Calculated properties

Compound, Space group, Case, Theory, Result
half-Heusler VCoSn, F-43m, -, PBEsol+DMFT, largest screened d-shell local moment in the paramagnetic phase 0.092 Bohr magnetons; largest instantaneous d-electron local moment 1.946 Bohr magnetons
Sc2Ni2Ge, Immm, +2% equibiaxial strain in (010), PBEsol+DMFT, largest screened d-shell local moment in the paramagnetic phase 0.039 Bohr magnetons; largest instantaneous d-electron local moment 0.995 Bohr magnetons; quasiparticle mass enhancement 1/Z 1.083